First-principles data

We ran r2SCAN on an O atom (neighbours Zn at 1.83 Å (which has 4 O), Zn at 1.95 Å (4 O), In at 2.13 Å (5 O); 2.4 Å from the defect) at interstitial H (charge -1; as H on metal; nearest metals In at 1.8 Å, In at 1.9 Å, Zn at 2.8 Å, Zn at 3.0 Å and Zn at 3.3 Å) in low-density amorphous InGaZnO4 (5.24 g/cm³) (remark: not checked against measurements; a learned potential made the glass; usually not the lowest form at this charge; includes a lasting rearrangement of the glass; without the cell's charged background, about 0.2 eV higher per unit of positive charge; with the core hole its sign may differ) and found that its O 1s binding energy shift in the initial-state approximation, relative to the O mean in the pristine film is -0.82 eV and its O 1s binding energy shift without final-state effects, relative to the same atom in the absence of the defect is -0.51 eV. We ran r2SCAN on an O atom (bonded to 3 In and 1 Zn; 3.23 Å from the defect) at an O vacancy (charge 0; the missing O was bonded to 1 In and 3 Zn; nearest metals Zn at 1.5 Å, Zn at 1.6 Å, In at 2.0 Å, Zn at 3.1 Å and Ga at 3.6 Å) in amorphous 2:1:2 indium-gallium-zinc oxide (remark: not checked against measurements; a learned potential made the glass; with the core hole its sign may differ) and found that its O 1s binding energy shift in the initial-state approximation, relative to the O mean in the pristine film is -0.12 eV and its O 1s binding energy shift without final-state effects, relative to the same atom in the absence of the defect is 0.02 eV. When an O atom (bonded to 1 In and 3 Zn; 2.55 Å from the defect) at an O vacancy holding one H (charge -1; as H on metal; the missing O was bonded to 1 In and 3 Zn; nearest metals Zn at 1.5 Å, Zn at 2.0 Å, Zn at 2.1 Å, In at 2.1 Å and In at 3.5 Å) in amorphous indium-zinc oxide (1:3 In:Zn) is calculated with r2SCAN (remark: not checked against measurements; a learned potential made the glass; it may ionize in a larger cell; metals trap two of the electrons, and in HSE06 such forms are almost never as stable as charge +1; without the cell's charged background, about 0.2 eV higher per unit of positive charge; with the core hole its sign may differ), the O 1s binding energy shift in the initial-state approximation, relative to the O mean in the pristine film is -0.21 eV and the O 1s binding energy shift without final-state effects, relative to the same atom in the absence of the defect is -0.33 eV. We ran r2SCAN on an O atom (bonded to 1 In, 1 Ga and 1 Zn; 2.94 Å from the defect) at an O vacancy holding one H (charge -1; as H on metal; the missing O was bonded to 2 In and 2 Zn; nearest metals Zn at 1.5 Å, Zn at 2.1 Å, In at 2.5 Å, In at 2.5 Å and In at 2.9 Å) in amorphous In-Ga-Zn oxide (In:Ga:Zn = 2:1:1) (remark: not checked against measurements; a learned potential made the glass; it may ionize in a larger cell; metals trap two of the electrons, and in HSE06 such forms are almost never as stable as charge +1; includes a lasting rearrangement of the glass; without the cell's charged background, about 0.2 eV higher per unit of positive charge; with the core hole its sign may differ) and found that its O 1s binding energy shift in the initial-state approximation, relative to the O mean in the pristine film is -0.25 eV and its O 1s binding energy shift without final-state effects, relative to the same atom in the absence of the defect is -0.11 eV. We ran r2SCAN on an O atom (bonded to 3 Ga; 1.51 Å from the defect) at an O vacancy (charge +2; the missing O was bonded to 3 Ga; nearest metals Ga at 1.9 Å, Ga at 2.0 Å, Ga at 2.1 Å, Ga at 2.7 Å and Ga at 2.9 Å) in amorphous Ga2O3 (remark: not checked against measurements; a learned potential made the glass; without the cell's charged background, about 0.2 eV higher per unit of positive charge; with the core hole its sign may differ) and found that its O 1s binding energy shift in the initial-state approximation, relative to the O mean in the pristine film is 0.57 eV and its O 1s binding energy shift without final-state effects, relative to the same atom in the absence of the defect is 0.33 eV.